{"formula": "Pb replacing Cu at the Σ5 [001](210) symmetrical tilt boundary of fcc Cu", "case": "1 Pb atom per 0.14 nm² of GB, loaded normal to the GB at 0 K, lateral dimensions fixed, 30-site bicrystal, minimum width 3.6 Å, GB spacing 12 Å, strain relative to the clean bicrystal length, tension positive", "xc": "GGA-PBEsol", "normal stress at 0% elongation [GPa]": -13.9, "normal stress at 3% elongation [GPa]": -6.9, "normal stress at 6% elongation [GPa]": -1.0, "normal stress at 9% elongation [GPa]": 3.6, "normal stress at 12% elongation [GPa]": 6.7, "normal stress at 15% elongation [GPa]": 8.4}
{"formula": "Si substituting for Mo at the Σ3 (111)[1-10] symmetric tilt grain boundary in bcc Mo", "case": "one Si atom per 0.17 nm² of boundary, pulled along its normal at 0 K with the lateral lattice held, 30-site bicrystal 4.5 Å across at its narrowest with boundaries 14 Å apart, strain counted from the clean bicrystal's length, tension positive", "xc": "RPBE", "normal stress at 0% elongation [GPa]": 4.2, "normal stress at 3% elongation [GPa]": 11.7, "normal stress at 6% elongation [GPa]": 18.0, "normal stress at 9% elongation [GPa]": 22.9, "normal stress at 12% elongation [GPa]": 26.3}
{"formula": "Σ7 (321)[-111] symmetric tilt grain boundary in bcc W", "case": "stretched perpendicular to the GB plane at 0 K, in-plane lattice parameters fixed, bicrystal of 60 sites, 5.5 Å minimum width, GBs 13 Å apart, energy cutoff of 520 eV, strain measured from the undoped bicrystal length, tension taken as positive", "xc": "RPBE", "remark": "not fully relaxed", "normal stress at 11.25% elongation [GPa]": 20.1, "normal stress at 12% elongation [GPa]": 17.5}